Simulation summary

With DFT (LDA), we obtain for ZrTiSe3Te (Cm, No. 8) (-1% (100) biaxial strain) a DOS near E_F (about ±0.2 eV) of 0.253 states/eV per atom.
Calculations on wurtzite BeO (applied [11-20]–[1-100] shear of +3.6%) with WC yield a total energy per atom referenced to zero strain of 4.255 meV/atom and a shear stress of 5.396 GPa.
Calculations on IrPd3 (Pm-3m) with SOGGA yield a lowest optical-branch frequency at the BZ center (negative for an imaginary mode) of 146.7 cm^-1.
Calculations on Li3N (P6/mmm) (-1.2% biaxial strain in the (0001) plane) with DFT (LDA) yield an electron band mass of 0.36 m₀.
With DFT (LDA), we obtain for AsS (Cmc21, No. 36) (at a pressure of 4.5 GPa) a DOS near E_F (about ±0.4 eV) of 0.368 states/eV per atom.
With BLYP, we obtain for SrMgAg2In2 (P-3m1, No. 164) (+1% (0001) biaxial strain, out-of-plane dimension fixed) a calculated E_gap of 0.00 eV.
Calculations on BaLa2CaS5 (I4/mcm, No. 140) with PET-OMat-S (machine-learned potential) yield a single-crystal elastic constant C11 of 78.58 GPa, a single-crystal elastic constant C12 of 33.43 GPa, a single-crystal elastic constant C13 of 30.45 GPa, a single-crystal elastic constant C33 of 96.39 GPa and a single-crystal elastic constant C44 of -18.31 GPa.
With DFT-r2SCAN, we obtain for Sn4Si9C (Cm, No. 8) (uniaxial [001] strain of +1.6%, laterally clamped) a total energy per atom referenced to zero strain of 2.860 meV/atom and a stress along the uniaxial loading direction (positive for tension) of 2.647 GPa.